Computed values

1. uncovered (100) face of copper, surface Cu atom (bonded to 8 Cu, and to O of the adsorbate; 0.1 Å above the adsorbate-free surface's top heavy atom; one of 4 alike) beside adsorbed atomic O, coverage 0.99 per nm²: PBEsol ΔSCF on r2SCAN+rVV10 geometries Cu 2p3/2 core-level binding energy relative to E_F (calibrated against one experimental peak) 932.35 eV, binding energy offset of the copper 2p3/2 photoemission peak from the substrate's own peak -0.47 eV
2. clean (111) surface of Cu2O, surface Cu atom (bonded to 2 O; 0.9 Å below the adsorbate-free surface's top heavy atom; one of 2 alike) beside reacted trisilylamine (split into H8NSi3 (on Cu and O) and H (on Cu)), coverage 0.81 per nm²: PBEsol ΔSCF on r2SCAN+rVV10 geometries (remark: its lab check passed, but had no case like this; another termination may be more stable; the surface is metastable, as it has a lower form; its calibration, in a metal, may not carry over; other products may be lower; less sure for a transition metal in a compound) Cu 2p3/2 BE (vs. E_vac of the adsorbate-free surface, one-point calibration to experiment) 937.61 eV